DFT results

* Al3As4In2Sb (space group R3m): DFT-PBE formation energy -0.30 eV/atom
* Cd3Hg3Se5Te (space group P3m1): PET-OMAD-S (machine-learned potential) formation energy -0.36 eV/atom
* SeTi (space group P63/mmc): rev-vdW-DF2 (remark: doubtful: it includes the strain energy of another functional's geometry) formation energy -1.15 eV/atom; vs experimental value: SeTi (phase not stated): formation enthalpy -222 kJ/mol (298.15 K, provisional value, uncertainty 42 kJ/mol, phase homogeneity range uncertain, calorimetry)
* Al3As2P (space group Cc): WC (remark: doubtful: it includes the strain energy of another functional's geometry) formation energy -0.50 eV/atom
* Fe6GeSi3Sn2 (space group P-6m2): DFT-PBEsol formation energy -0.27 eV/atom
* N4O3Sc2Si3 (space group P-421m): DFT-r2SCAN (remark: doubtful: it includes the strain energy of another functional's geometry) formation energy -2.21 eV/atom
* As3Ca2CsRb4 (space group I4/mmm): DFT-PBE formation energy -0.54 eV/atom
* ordered Hf0.5Ti0.5N (space group Pmmn): rev-vdW-DF2 formation energy -2.02 eV/atom
* 1T-HfS2 (space group P-3m1), sheet, 1 layer: SevenNet-0 (machine-learned potential) (remark: doubtful: it includes the strain energy of another functional's geometry) formation energy -1.57 eV/atom
* CN3Zr4 (space group Pm-3m): DFT-r2SCAN formation energy -1.76 eV/atom
* 2H-CSi: SevenNet-l3i5 (machine-learned potential) formation energy -0.27 eV/atom; vs experimental value: CSi (phase not stated): formation enthalpy -65.3 kJ/mol (298 K, marked uncertain)
* LaO3Ti (space group I4/mcm): MACE-MPA-0 (machine-learned potential) formation energy -3.37 eV/atom
* AsNb3P2 (space group C2): SevenNet-l3i5 (machine-learned potential) formation energy -0.90 eV/atom
* Ag3Ge2NaS6 (space group P1): MACE-MPA-0 (machine-learned potential) formation energy -0.38 eV/atom
* Al5As3GaP2Sb (space group Cm): PET-MAD-S 1.6 (machine-learned potential) formation energy -0.52 eV/atom
* Ag3In (space group I4/mmm): PET-OMat-S (machine-learned potential) formation energy -0.06 eV/atom